First-principles data

An In atom (neighbours O at 2.05, 2.10, 2.13, 2.15 and 2.25 Å; nearest metal Ga at 3.04 Å; 4.07 Å from the defect) at an O vacancy (charge +1; the missing O was bonded to 1 In, 1 Ga and 1 Zn; nearest metals In at 1.9 Å, Zn at 2.1 Å, Ga at 2.3 Å, In at 3.0 Å and In at 3.4 Å) in amorphous InGaZnO$_4$ (a-InGaZnO$_4$) was studied in r2SCAN (remark: a learned potential made the glass; it may ionize in a larger cell; this form is never the stable one in HSE06), where its local s spin magnetization inside the PAW sphere equals 0.003 electrons, its atomic p spin population (PAW sphere) equals 0.001 electrons and its d component of the site-projected spin magnetisation (PAW sphere) equals 0.000 electrons.

Within r²SCAN+rVV10, the reaction Cl* + H* → HCl (ligand's removal by adsorbed hydrogen; following HCl → Cl* + H*) on clean Ru(0001) (1.01 nm² cell) is found to have a zero-point energy difference between transition state and initial state of -0.03 eV and a ZPE correction to the reaction energy, with separated products as the final state of -0.02 eV.

Within rev-vdW-DF2//r²SCAN+rVV10, bis(cyclopentadienyl)dihydridomolybdenum adsorbed on amorphous SiO$_2$ with 4.1 OH per 100 Å² of surface (1.45 nm² cell) (remark: not checked against measurements; one patch of a glass that a learned potential made; the slab has a lower form) is found to have an adsorption energy of the intact molecule, negative when bound of -1.16 eV.

a single Ru adatom on Ta-substituted Co(0001) (Ta in 1/4 of the top layer) was studied in transition-state theory on r²SCAN+rVV10 with RPBE's prefactor (remark: not checked against measurements; the added element's arrangement is assumed; the prefactor is assumed, and may be tenfold off), where its site-exchange rate per path with a top-layer atom, 25 °C equals 1.6e-05 s⁻¹, its site-exchange rate per path with a top-layer atom, 100 °C equals 0.044 s⁻¹, its site-exchange rate per path with a top-layer atom, 250 °C equals 370 s⁻¹ and its site-exchange rate per path with a top-layer atom, 400 °C equals 54000 s⁻¹.